Calculated properties

* otherwise bare Si(001)-2×1, band of the Si-Br stretch of Br bonded to Si (mixed with the motion of the slab's own bonds; one mode per cell) at the reacting site before the step Br* + H* → HBr(g) (at the two atoms of one dimer (Si-Br and Si-H)), 2.4 nm² cell: PBEsol harmonic wavenumber 424 cm-1
* amorphous In-Ga mixed oxide with a molar In-to-Ga ratio of 1:2, O atom (bonded to 3 Ga at 1.82 to 2.02 Å), defect-free, quenched sample 3: LAK on r2SCAN geometries (remark: such values missed their lab check; a learned potential made the glass) ¹⁷O quadrupole coupling constant (C_Q) 4.60 MHz
* (0001) face of β-Si3N4 bearing 6.0 NH2 and 6.0 NH per 100 Å², reaction N-SiH(NMe2)2* + NH2 → N-SiH(NMe2)(NMeCH2)* + NH3 (hydrogen abstraction by a radical; following N-H* + SiH(NMe2)3 → N-SiH(NMe2)2* + HNMe2; the grafted Si is bonded to one NH of the surface), 1.50 nm² cell: HSE06-D3(BJ)//r2SCAN+rVV10 (remark: not checked against measurements) reaction energy from separated reactants to separated products -0.76 eV, energy change on going from infinitely separated reactants to surface-bound products, before any desorb -0.95 eV, energy of desorption of the volatile reaction product 0.19 eV
* gaseous SiCl3(OiPr), name: trichloro(isopropoxy)silane: binary-encounter-Bethe (BEB) theory on G0W0 levels//ωB97X-D3(BJ) (remark: not checked against measurements) electron-impact ionisation rate coefficient for Maxwellian electrons at kT = 2 eV 2.8e-16 m³/s, electron-impact ionisation rate coefficient for Maxwellian electrons at kT = 3 eV 3.1e-15 m³/s, electron-impact ionisation rate coefficient for Maxwellian electrons at kT = 5 eV 2.5e-14 m³/s, electron-impact ionisation rate coefficient for Maxwellian electrons at kT = 10 eV 1.4e-13 m³/s
* normal spinel Al2MgO4, platinum in an interstitial position (Pt_i): r2SCAN (remark: the guest may have taken a host atom's site) d_min(Pt–O), q = +4 2.00 Å, d_min(Pt–Al), q = -2 2.35 Å
* N on O's site with added H near the interface of amorphous HfO2 on amorphous In2O3, 2.3 Å into the amorphous In2O3 from interface 1: HISS (remark: one site in one model; includes a wider rearrangement of the stack; the passivant doesn't stay bonded at the defect; its depth differs with its charge; not checked against measurements) hydrogen binding energy (positive when bound, relative to the free atom) for a charge-conserving reaction at q = +5 3.64 eV, hydrogen binding energy (positive when bound, relative to the free atom) for a charge-conserving reaction at q = +1 4.06 eV, binding energy E_b referenced to an isolated H atom, positive for a bound state, for the Fermi level at the valence band maximum of amorphous In2O3 6.49 eV, dissociation energy for release of a free H atom, E_F at midgap of a-In2O3 5.01 eV, binding energy of H relative to a free H atom (positive if bound), Fermi level at the CBM of amorphous In2O3 4.26 eV
* 2H-WS2 [P63/mmc], C on S's site next to a vacancy of W, 2H polytype, at the measured lattice, charge -2, C1 symmetry, local vibrational mode: the 4th highest of 4, mostly of atoms other than the defect's C, in a phonon gap: r2SCAN squared amplitude of the normalised mass-weighted eigenvector on one S atom at a distance of 1.80 Å from the defect C 0.40, squared amplitude of the normalised mass-weighted eigenvector on one S atom at a distance of 1.79 Å from the defect C 0.22, kinetic energy distribution (KED) fraction for one sulfur atom in the vicinity of the defect 0.09, kinetic energy distribution (KED) fraction for one tungsten atom in the vicinity of the defect 0.09, fraction of the mode's kinetic energy on a W atom 2.13 Å from the defect's C atom 0.05, fraction of the mode's kinetic energy localized on the defect's C atom 0.04
* cubic Al2Pt [Fm-3m, #225], iridium substituting for aluminum (Ir_Al): optB86b-vdW on r2SCAN geometries (remark: not checked against measurements) defect formation energy of dissolved Ir, chemical potentials fixed by bulk Ir and bulk Al 1.77 eV
* three-step thermal ALD of iridium on the Ir(100) surface with an Ir(hfacac)(CO)2–O2–H2 pulse sequence, doses: 10 Pa for 2 s then 100 Pa for 10 s then 100 Pa for 10 s, with 5 s purges, hfac: hexafluoroacetylacetonate: a mean-field microkinetic model on rev-vdW-DF2 (worse than guessing on published processes) (remark: this model missed its lab check; the model has no sink for the precursor's carbon, so any that stays limits growth; self-limited growth) net GPC (Ir, 100 °C) 1.0 atoms/nm², net GPC (Ir, 300 °C) 2.1 atoms/nm²
* fluorinated bixbyite In2O3(111), with 10.1 F per nm², recoil ejection of F from the surface, kick along the outward normal to the F atom, which has 2 F-In bonds to the surface and lies 0.39 Å below the highest atom, 1.78 nm² cell at 0 K: r2SCAN+rVV10 on r2SCAN geometries (remark: not checked against measurements) energy required to fully detach neutral F without re-optimisation of any atomic positions 5.37 eV
* gas-phase reaction Ru(C2H5)Cp(CO)2 + Si(OH)(OSiH3)3 → Ru(C2H5)(OH)(CO)2 + Si(OSiH3)3(cyclo[CHCHCHCHCH]), second reactant: a molecular model of a lone silanol; surface modeled: silica: PBE0-D3(BJ)//ωB97X-D3(BJ) (remark: not checked against measurements; another of the model's groups binds in the highest saddle, which may lie too low) H(TS) − ΣH(isolated starting reactants) at 298 K for step 1 of 2 on the singlet path 149.2 kJ/mol
* interstitial O near the interface of SiO2 on the polar faces of 4H-SiC, 0.6 Å into the amorphous SiO2 from interface 2, the C face, (000-1), of 4H-SiC against SiO2, bonded to 2 Si at charge 0, bonded to 2 Si at charge -2: HSE06 (remark: one site in one model; the defect moves or rebonds away from this site) total spin moment in charge state 0 0.00 μB, nearest-neighbour distance of the O atom (O–Si), q = 0 1.591 Å, Q(O) from IAO analysis, charge state 0 -0.91 e
* W(110) surface with a 1/2 ML (2×1) oxygen overlayer in threefold sites, C atom (in C2H5S; bonded to 3 H and C) of reacted EtSH (split into C2H5S (on W) and H (on W)), coverage 0.88 per nm²: PBEsol ΔSCF on r2SCAN+rVV10 geometries (remark: not checked against measurements; other products may be lower) core-level C 1s binding-energy shift (relative to C bonded to 3 H and C in gaseous EtSH, after adding the adsorbate-free surface's work function) -0.94 eV
* α-quartz SiO2(10-10) with 7.6 vicinal silanols per nm², etch step (*O)SiF3 + HCl(g) → *OH + SiClF3(g) (HCl breaking the last Si-O back bond; once the site has reacted with 2 HF), 1.31 nm² cell: r2SCAN+rVV10 E_HOMO (slab, before reaction, vs. vacuum) -8.33 eV, slab LUMO energy vs. vacuum before the reaction step -2.16 eV, top of the slab's occupied states relative to vacuum at the end of the step, with any evolved gas removed -8.50 eV, slab LUMO energy vs. vacuum after reaction, with any gas-phase product removed -2.14 eV
* luzonite AlGa3As4, sodium substituting for gallium (Na_Ga), an ordered alloy: HSE06 transition level ε(-/0) measured from the VBM 0.35 eV, transition level ε(-/0) measured down from the CBM 1.32 eV, transition level ε(2-/-) measured from the VBM 0.66 eV, transition level ε(2-/-) measured down from the CBM 1.02 eV
* 4H-SiC, fluorine in an interstitial position next to aluminum substituting for silicon (F_i–Al_Si), 4H polytype, charge -1, spin 1/2, on the hexagonal site of Si, about C1 symmetry, nucleus: C with 3 Si at 1.85 to 1.87 Å and 1 Al at 1.94 Å, 3.4 Å from the atom with the most spin: DD-PBE0 on HSE06 geometries (remark: this charge is never the stable one) isotropic ¹³C hyperfine coupling constant 10.6 MHz, ¹³C anisotropic hyperfine parameter b (A∥ = a + 2b) 3.91 MHz, atomic spin population (Voronoi partitioning) 0.035 electrons
* Ti3SiC2 [P63/mmc], Os migration by the vacancy mechanism, on Si's site, paired with a vacancy of Si: PBEsol on r2SCAN geometries (remark: the same calculation in r2SCAN missed its lab check) diffusion activation energy at constant vacancy concentration 0.73 eV
* NbB2 [P6/mmm], Ga on B's site: r2SCAN (remark: not checked against measurements; the ideal crystal is unstable in this method) defect formation energy of dissolved Ga, chemical potentials fixed by bulk Ga and bulk B 3.50 eV
* Sb in place of Si at the coincidence heterointerface of tetragonal MoSi2(110) and TiN(001), one solute atom per 1.06 nm², matched at 6:12 surface cells, rotated by 1.7°, TiN strained by 2.7% and -3.8%: r2SCAN (remark: this method missed its lab check; an idealized interface, with no sites tried inside the TiN) change in ideal work of separation per segregant atom, Rice-Wang thermodynamic model, segregant on the TiN fracture surface (negative if embrittling) 0.11 eV, ΔW_sep (solute on the TiN fracture surface) 0.02 J m⁻²
* amorphous In-Ga mixed oxide with a molar In-to-Ga ratio of 1:5, Ga atom (bonded to 4 O; 3.92 Å from the defect) at an O vacancy holding one H (charge -1; as H on metal; the missing O was bonded to 3 Ga; nearest metals Ga at 1.7 Å, Ga at 1.8 Å, Ga at 2.2 Å, In at 3.2 Å and Ga at 3.4 Å): LAK on r2SCAN geometries (remark: such values missed their lab check; a learned potential made the glass; metals trap two of the electrons, and in HSE06 such forms are almost never as stable as charge +1; the sign means little, as η is near 1) gallium-71 quadrupolar coupling C_Q -21.0 MHz
* amorphous In-Ga oxide (In:Ga = 2:1), Ga atom (with a share of the trapped electrons; neighbours O at 1.86, 1.91 and 1.98 Å; nearest metal In at 2.62 Å; 2.75 Å from the defect) at an O vacancy holding one H (charge -1; as H on metal; the missing O was bonded to 2 In and 1 Ga; nearest metals In at 1.9 Å, In at 2.0 Å, Ga at 2.8 Å, In at 3.4 Å and In at 3.4 Å): r2SCAN (remark: a learned potential made the glass; it may ionize in a larger cell; metals trap two of the electrons, and in HSE06 such forms are almost never as stable as charge +1; includes a lasting rearrangement of the glass) n_s(defect) − n_s(no defect) within the same atom's sphere 0.16
* an O vacancy holding one H in amorphous In-W-Zn oxide (In:W:Zn = 3:1:2), 12 sampled sites that can trap electrons, Fermi level at the conduction band minimum: DD-PBE0 (remark: a learned potential made the glass; not checked against measurements; single trapped electrons weren't searched, and may be lower in hybrids) site fraction with stable q = -1 83 %, site fraction with stable q = +1 17 %
* aqueous Al-N scission with HF as the etching species (Al(OH)2(H2O)-NH2 cluster for AlN), 3 further explicit waters, etchant at 1 mol/L, a path on which the metal first binds the new group: r2SCAN-D4/SMD//B3LYP-D4 (remark: this method missed its lab check; the change with temperature is unreliable; the metal has fewer neighbors than in many solids, so may react far more easily than its film; the metal may hold too few waters; ωB97M-V's barriers on metals are below measured ones) base-10 logarithm of the per-bond Eyring rate in s⁻¹ at 80 °C and an etchant concentration of 1 mol L⁻¹ 8.1
* bare (10-10) surface of wurtzite ZnO, etch step CF3I(g) → CF3 (on 1 O) + I (on 2 Zn) (CF3I breaking its C-I bond), 1.34 nm² cell: transition-state theory on r2SCAN+rVV10 (remark: not checked against measurements) decadic logarithm of the barrier-crossing frequency per vacant site in s⁻¹ from the gas at 1 Torr and 250 °C -5.3, decadic logarithm of the barrier-crossing frequency per vacant site in s⁻¹ from the gas at 1 Torr and 600 °C -2.5, decadic logarithm of the barrier-crossing rate constant in s⁻¹ from the adsorbed state at 25 °C -13.4, decadic logarithm of the barrier-crossing rate constant in s⁻¹ from the adsorbed state at 250 °C -2.2, decadic logarithm of the barrier-crossing rate constant in s⁻¹ from the adsorbed state at 600 °C 3.7